Ni4PdMn (#216), neutral Pd vacancy, 24-atom supercell, elemental reference states by optB88-vdW (remark: doubtful: it includes the strain energy of another functional's geometry) -> formation enthalpy 1.90 eV
Pb5S2Se3 (#12), neutral Pb vacancy (next to 3 S and 3 Se), 30-atom supercell, elemental reference states by mBEEF (remark: doubtful: it includes the strain energy of another functional's geometry) -> formation enthalpy 2.09 eV
Y4Mg5Sr (#123), neutral Mg vacancy (site 2 of 3), 40-atom supercell, elemental reference states by GGA-PBEsol -> formation enthalpy 1.23 eV
GeSi7C7Sn (#8), neutral Ge antisite on the Si site (site 5 of 7), 48-atom supercell, elemental reference states by PET-OMAD-S (machine-learned potential) -> formation enthalpy 1.11 eV
Ti5Mg (#187), neutral Ti antisite on the Mg site, supercell size: 24 atoms, chemical potential limit: Ti-rich by GGA-PBEsol -> formation enthalpy 0.16 eV
Al6Y (#125), neutral Y antisite on the Al site (5-fold site), supercell size: 28 atoms, chemical potential limit: Al-rich by SevenNet-0 (machine-learned potential) -> formation enthalpy 0.83 eV
TlSbO3 (#148), neutral O vacancy, 30-atom supercell, elemental reference states by TM (remark: doubtful: it includes the strain energy of another functional's geometry) -> formation enthalpy 3.77 eV
Zn6Ag5La3 (#12), neutral Ag antisite on the La site (17-fold site), 28-atom supercell, elemental reference states by r²SCAN -> formation enthalpy 2.22 eV
AlPt2CaSi (#129), neutral Pt vacancy (4-fold site), 30-atom supercell, elemental reference states by PET-OMat-S (machine-learned potential) -> formation enthalpy 1.97 eV
Pt5SSe8Te (#156), neutral Se vacancy (site 8 of 8), 45-atom supercell, elemental reference states by rev-vdW-DF2 (remark: doubtful: it includes the strain energy of another functional's geometry) -> formation enthalpy 1.57 eV
Cd5S3Se2 (#5), neutral S interstitial, 30-atom supercell, elemental reference states by GGA-PBEsol -> formation enthalpy 1.43 eV
Ti5Ge2Si (#69), neutral Ge antisite on the Ti site (14-fold site), 32-atom supercell, elemental reference states by GGA-PBEsol -> formation enthalpy 1.93 eV